Computed values

In3P2N [Imm2]; r2SCAN meta-GGA; density: 5.316 g/cc; average nearest-neighbour interatomic distance: 2.306 Å; length of lattice vector a: 3.954 Å; lattice parameter b: 11.96 Å; unit-cell parameter c: 5.557 Å; mean distance between the nitrogen site and the 4 closest atoms: 2.220 Å
LaCoGa5 [P4/mmm]; vdW-DF2; lowest zone-center optical phonon frequency (negative if imaginary): 67.80 cm^-1
GeSn$_{2}$ [P3m1, No. 156], +1.5% uniaxial strain parallel to [0001]; revTPSS; N(E) within ~0.4 eV of E$_{F}$: 0.146 states/eV per atom
ZnAl [R$\bar{3}$m, No. 166]; HSE06 hybrid DFT; calculated bandgap: 0.00 eV
ordered YIn$_{0.5}$Ga$_{0.5}$N$_{2}$ [Amm2, No. 38]; DFT (PBEsol) (remark: doubtful); direction-averaged optical dielectric constant: 7.342; directionally averaged long-wavelength refractive index: 2.710
ordered ZrNbSn$_{0.75}$Ge$_{0.25}$ [Amm2, No. 38]; PET-OMat-S (machine-learned potential) (remark: doubtful: the cell and its end members may not have kept one structure); mixing energy relative to ZrNbSn and ZrNbGe in the I4/mmm structure: 18.97 meV atom⁻¹
K$_{2}$MnCl$_{4}$Br$_{2}$ [I4/mmm, No. 139], biaxially strained by -1.2% in the (001) plane; MACE-MPA-0 (machine-learned potential); mean atomic volume: 28.8 Å³/atom
CaC$_{2}$N$_{2}$Se$_{2}$ [C2/c, No. 15], +2.4% uniaxial strain parallel to [010]; HSE06 hybrid DFT; mean atomic volume: 19.4 Å³/atom